non-crystalline InGaZnO4, Zn atom (bonded to 4 O at 1.90 to 2.05 Å), non-defective cell, melt-quench realization 3 by LAK on r2SCAN geometries (remark: such values missed their lab check; a learned potential made the glass) -> quadrupole coupling C_Q of ⁶⁷Zn 22.1 MHz
amorphous SiO2 with 4.1 OH/nm², reaction C5H13O2Si* + H2 → C5H14O2Si + H* at a full inhibitor layer of trimethoxy(propyl)silane (bound by Si(nPr)(OMe)3 + H* → SiC5H13O2* + CH4O; 2.8 per nm²), 1.45 nm² slab cell, gas phase at 10 Pa by transition-state theory on ωB97M-V//r2SCAN+rVV10 (remark: r2SCAN+rVV10 missed its lab check on layers' densities and losses; one patch of a glass that a learned potential made; the loss may only thin the layer; the slab has a lower form) -> log10 of the net rate per site in s⁻¹, ignoring competing reactions (150 °C) -30.0, log10 of the net rate per site in s⁻¹, ignoring competing reactions (250 °C) -23.9, log10 of the net rate per site in s⁻¹, ignoring competing reactions (350 °C) -19.7, log10 of the net rate per site in s⁻¹, ignoring competing reactions (450 °C) -16.7